Calculated properties

## H interstitial in low-density amorphous InGaZnO₄ (5.53 g/cm³), 168-atom sample no. 7, Fermi level at the conduction band minimum, against ½H2
DFT (r2SCAN) results
remark: a learned potential made the glass; not checked against measurements
E_form (q = +1, most stable site): -1.13 eV
formation energy at the most stable site in charge state -1 (hydride only at charge -1): 0.27 eV